{"formula": "reaction Ni(iPr-amd)2* → Ni(iPr-amd)* + iPr-amd* on Al-terminated NiAl(100)", "case": "iPr-amd: N,N'-diisopropylacetamidinate", "xc": "RPBE//rev-vdW-DF2", "remark": "this method puts whole depositions too far uphill; an adsorbed state has a lower form, perhaps behind a barrier", "reaction energy for separately adsorbed reactants and products [eV]": -4.67}
{"formula": "reaction Hf(NH2)CpCl3* → HfCp(NH)Cl3* + H* on Hf/N-terminated HfN(100)", "xc": "RPBE//rev-vdW-DF2", "remark": "this method puts whole depositions too far uphill", "reaction energy for separately adsorbed reactants and products [eV]": -0.85}
{"formula": "AlN(0001) with ¾ ML of F (1 ML = one per top Al)", "case": "etch step *AlF + *N + HF(g) + H2O(g) → *AlF-F + *N-H + H2O(g) (HF splitting its H-F bond over AlF and N, with H2O as the proton's relay), site containing one N initially bound to Al atoms 1.91, 1.93, 1.94 and 1.95 Å away, 1.00 nm² slab cell", "xc": "rev-vdW-DF2//r2SCAN+rVV10", "remark": "not checked against measurements; other bonds change too; the polar slab has an unscreened field", "rxn energy (sep. reactants → sep. products, best site found) [eV]": -1.22}
{"formula": "hydroxylated wurtzite ZnO (10-10) with terminal OH, bridging OH and H2O densities of 3.0, 3.0 and 3.0 nm⁻² respectively", "case": "reaction O-H* + WF6 → O-WF5* + HF (first ligand exchange), in-plane supercell area 1.34 nm²", "xc": "rev-vdW-DF2//r2SCAN+rVV10", "remark": "not checked against measurements", "energy change from the separated reactants to the separated products, at the energetically preferred site found [eV]": -0.69}
{"formula": "GeSe2 (amorphous)", "case": "reaction Ge-Se + HF → Ge-F + H-Se of one molecule with one Ge-Se bond, single typical site: bond length 2.37 Å, Ge under attack with 4 Se neighbors, departing Se with 2 Ge neighbors and a bond angle of 98°", "xc": "rev-vdW-DF2 on r2SCAN+rVV10 geometries", "remark": "the same calculation in r2SCAN+rVV10 missed its lab check on reaction energies; a learned potential made the glass", "reaction energy ΔE referenced to the isolated molecule and the bare glass, negative if favorable [eV]": 0.22}
{"formula": "dissociation of adsorbed CH2CH into adsorbed CH2 and CH on the (110) surface of tetragonal MoSi2, Mo/Si-terminated", "xc": "RPBE//rev-vdW-DF2", "remark": "not checked against measurements", "reaction energy for separately adsorbed reactants and products [eV]": -0.51}
{"formula": "reaction Ti(N(CH3)2)* + H* → Ti* + HN(CH3)2* on Si/Ti-terminated Ti5Si3(0001)", "xc": "optB88-vdW//rev-vdW-DF2", "remark": "this method puts whole depositions too far uphill; the program warned about an electronic state", "reaction energy for separately adsorbed reactants and products [eV]": 1.52}
{"formula": "elementary step ZrF4(ads) + AlCl3(ads) → AlCl3F(ads) + ZrF3(ads) on Al-terminated D0_23 ZrAl3(110)", "xc": "r2SCAN+rVV10//rev-vdW-DF2", "remark": "this method puts whole depositions too far uphill", "reaction energy for separately adsorbed reactants and products [eV]": 0.94}
{"formula": "hydroxylated bixbyite In2O3(111), with 3.4 bridging OH per nm²", "case": "reaction O-InMe2* + H2O2 → O-InMe(OMe)* + H2O (oxidant's insertion; following O-H* + InMe3 → O-InMe2* + CH4; the grafted In is bonded to one O and one OH of the surface), 1.78 nm² cell", "xc": "r2SCAN+rVV10", "remark": "not checked against measurements; other bonds change too", "net reaction energy including product desorption, from separated reactants to separated products [eV]": -2.85, "reaction energy from separated reactants to adsorbed products, before desorption [eV]": -3.74, "desorption energy of the gaseous product [eV]": 0.88}
{"formula": "CH2CHCH2(a) → CH2CHCH(a) + H(a) on the Pt(111) facet", "xc": "r2SCAN+rVV10//rev-vdW-DF2", "remark": "not checked against measurements", "reaction energy for separately adsorbed reactants and products [eV]": 0.01}
{"formula": "cyclo[CH2CH2CHCHCH2CHCHCH]* + O* → cyclo[CCH2CH2CHCHCHCH2CH]* + OH* on Ir(100)", "xc": "RPBE//rev-vdW-DF2", "remark": "not checked against measurements", "reaction energy for separately adsorbed reactants and products [eV]": -0.14}
{"formula": "H/Ge(100)-(2×1) with H-Ge-Ge-H dimers", "case": "etch step (*Ge)2(*GeH)GeBr + HBr(g) → (*Ge)(*GeH)GeBr2 + *GeH (HBr breaking the Ge-Ge back bond), A_cell = 1.28 nm²", "xc": "HSE06-D3(BJ)//r2SCAN+rVV10", "remark": "not checked against measurements", "E_rxn (product minus isolated reactants) [eV]": 0.07}
{"formula": "the reaction HCOOH* → HCO* + OH* on Ru(0001) precovered with 2.9 CH2CHCH2 per nm²", "case": "1.02 nm² cell", "xc": "r2SCAN+rVV10//rev-vdW-DF2", "remark": "not checked against measurements; an adsorbed state may be short-lived", "reaction energy for separately adsorbed reactants and products [eV]": -0.70}
{"formula": "reaction of adsorbed HfF4 with adsorbed H to form adsorbed HfF3 and HF on the Si-terminated (210) surface of HfSi (lattice constants b < c < a)", "xc": "RPBE//rev-vdW-DF2", "remark": "this method puts whole depositions too far uphill", "reaction energy for separately adsorbed reactants and products [eV]": 1.46}
{"formula": "reaction AlH(CH3)2* + CuCl* → AlH(CH3)2Cl* + Cu* on Al/Cu-terminated θ-CuAl2(101)", "xc": "r2SCAN+rVV10//rev-vdW-DF2", "remark": "this method puts whole depositions too far uphill; a bond is so stretched that an adsorbate may be little more than its pieces", "reaction energy for separately adsorbed reactants and products [eV]": -0.25}
{"formula": "the reaction Si3H8* + Cl* → SiH3SiH2SiH2* + HCl* on Si-terminated PtSi(011) (axes b < a < c) precovered with 6.3 Cl per nm²", "case": "1.58 nm² cell", "xc": "RPBE//rev-vdW-DF2", "remark": "not checked against measurements; the layer rearranges into a higher form than its reference, and a lower one may exist", "reaction energy for separately adsorbed reactants and products [eV]": 0.52}
{"formula": "clean m-ZrO2(-111)", "case": "etch step *OH + *OH → *O + H2O(g) (H2O forming from OH and a neighbouring OH; once the site has reacted with 2 HCl), 1.33 nm² slab cell", "xc": "rev-vdW-DF2//r2SCAN+rVV10", "remark": "not checked against measurements; the initial surface may have a lower form", "ΔE to the separated products [eV]": 2.58, "E_rxn to the adsorbed product state [eV]": 0.74}
{"formula": "reaction SiCl* → Cl* + Si* on Ni-terminated δ-Ni2Si(100) (axes b < a < c) precovered with 3.8 SiCl per nm²", "case": "slab cell with a surface area of 1.05 nm²", "xc": "optB88-vdW//rev-vdW-DF2", "remark": "not checked against measurements", "reaction energy for separately adsorbed reactants and products [eV]": 0.17}
{"formula": "surface-fluorinated β-Ga2O3(010), 11.6 F nm⁻²", "case": "ligand transfer F* + AlCl(CH3)2 → Cl* + AlF(CH3)2, which hands Cl to a top Ga atom (originally bonded to 3 F and 2 O; already with 2 Cl in place of as many F), 1.37 nm² slab cell", "xc": "RPBE//r2SCAN+rVV10", "remark": "not checked against measurements; other bonds change too; the ligand ends on another atom; the surface is metastable, as it has a lower form", "reaction energy from the strongest-bound state located to the separated products [eV]": 0.69}
{"formula": "borophosphosilicate glass with a 3:2:14 molar ratio of boron to phosphorus to silicon (model composition Si28B6P4O75)", "case": "reaction P-O + H2S → P-SH + H-O of one molecule with one P-O bond, lowest value found among bonds of this type", "xc": "r2SCAN on r2SCAN+rVV10 geometries", "remark": "the same calculation in r2SCAN+rVV10 missed its lab check on reaction energies; the glass is a bond-switching model", "reaction energy ΔE referenced to the isolated molecule and the bare glass, negative if favorable [eV]": 0.24}
{"formula": "bond-breaking step that turns adsorbed AlHCl2 into adsorbed AlCl2 plus hydrogen adatom on Al/Ru-terminated RuAl(110)", "xc": "r2SCAN+rVV10//rev-vdW-DF2", "remark": "this method puts whole depositions too far uphill; the slab's lower magnetic state isn't used", "reaction energy for separately adsorbed reactants and products [eV]": 0.05}
{"formula": "the reaction CH2CN* → CH2* + CN* on Ni/Si-terminated NiSi(111)", "xc": "rev-vdW-DF2", "remark": "not checked against measurements", "reaction energy for separately adsorbed reactants and products [eV]": 0.36}
{"formula": "hydroxylated anatase TiO2(001) (4.7 terminal OH nm⁻²)", "case": "reaction O-H* + O-Ti(OEt)3* → (O)2Ti(OEt)2* + EtOH (later ligand exchange; following O-H* + Ti(OEt)4 → O-Ti(OEt)3* + EtOH; the grafted Ti is bonded to one O and one OH of the surface), in-plane supercell area 1.28 nm²", "xc": "HSE06-D3(BJ)//r2SCAN+rVV10", "remark": "not checked against measurements", "reaction energy including product desorption [eV]": 0.85, "reaction energy to the separated products at the best site found [eV]": 0.79, "reaction energy ΔE before by-product desorption, products adsorbed [eV]": 0.28, "desorption energy of the gaseous product [eV]": 0.58}
{"formula": "Nb2O5 (amorphous)", "case": "reaction Nb-O + NH3 → Nb-NH2 + H-O of one molecule with one Nb-O bond, single 1.84 Å bond picked for low TS energy, attacked Nb 5-fold coordinated by O, leaving O 2-fold coordinated by Nb, bond angle at that O 132°", "xc": "PBE0-D3(BJ) on r2SCAN+rVV10 geometries", "remark": "the same calculation in r2SCAN+rVV10 missed its lab check on reaction energies; a learned potential made the glass; other bonds change too; the search is unsure in glasses with a metal", "reaction energy ΔE referenced to the isolated molecule and the bare glass, negative if favorable [eV]": -1.17}
{"formula": "the reaction SiH4* → SiH3* + H* on Mo(321) precovered with 10.8 F per nm²", "case": "1.11 nm² cell", "xc": "RPBE//rev-vdW-DF2", "remark": "not checked against measurements; the layer rearranges into a higher form than its reference, and a lower one may exist; an adsorbed state may be short-lived; it may split as it lands", "reaction energy for separately adsorbed reactants and products [eV]": -0.24}
{"formula": "reaction Ni(tmeda)(C2H5)Cl* → Ni(tmeda)Cl* + C2H5* on Ni(111)", "case": "tmeda: tetramethylethylenediamine", "xc": "rev-vdW-DF2", "remark": "this method puts whole depositions too far uphill", "reaction energy for separately adsorbed reactants and products [eV]": -0.74}
{"formula": "surface reaction Co(CH2CHCH2)(CO)3* + O* ⟶ Co(CH2CHCH)(CO)3* + OH* on the Co(0001) slab", "xc": "RPBE//rev-vdW-DF2", "remark": "this method puts whole depositions too far uphill; a ligand is bound by another atom than usual", "reaction energy for separately adsorbed reactants and products [eV]": 0.06}
{"formula": "amorphous Si46N32C26H28 (SiCN:H, [H] = 21 at.%)", "case": "reaction Si-H + HCl → Si-Cl + H2 of one molecule with one Si-H bond, single 1.5 Å bond chosen as typical, d(Si–H) = 1.50 Å and d(Si–C) = 1.78, 1.82, 1.97 Å at the attacked Si, leaving H coordinated to 1 Si", "xc": "PBE0-D3(BJ) on r2SCAN+rVV10 geometries", "remark": "the same calculation in r2SCAN+rVV10 missed its lab check on reaction energies; the glass is a bond-switching model; this glass's gap and easiest reactions may be those of defects", "net reaction energy (zero at infinitely separated molecule and glass, byproduct evolved as free gas, exothermic negative) [eV]": -1.02}
{"formula": "the reaction Al(CH2CHCH2)(C2H5)2* → Al(CH2CHCH2)(C2H5)* + C2H5* on Al-terminated Ni2Al3(10-11)", "xc": "rev-vdW-DF2", "remark": "this method puts whole depositions too far uphill", "reaction energy for separately adsorbed reactants and products [eV]": -0.54}
{"formula": "surface reaction HCOOH(ads) → COOH(ads) + H(ads) on Rh(111) precovered with 1.9 ethylcyclopentadienyl groups per nm²", "case": "slab cell with a surface area of 1.57 nm²", "xc": "RPBE//rev-vdW-DF2", "remark": "not checked against measurements", "reaction energy for separately adsorbed reactants and products [eV]": -0.68}
{"formula": "reaction cyclo[CH(SiH)CHCHCHCH]* → (Cp)* + SiH* on Co/Si-terminated CoSi2(110)", "xc": "rev-vdW-DF2", "remark": "not checked against measurements", "reaction energy for separately adsorbed reactants and products [eV]": -0.42}
{"formula": "the reaction Cu(CF3C(O)CC(CF3)O)(vtms)* → Cu(vtms)* + CF3C(O)CC(CF3)O* on Al/Cu-terminated η2-CuAl(001) (axes b < c < a)", "case": "vtms: vinyltrimethylsilane, SiC5H12", "xc": "RPBE//rev-vdW-DF2", "remark": "this method puts whole depositions too far uphill", "reaction energy for separately adsorbed reactants and products [eV]": -0.86}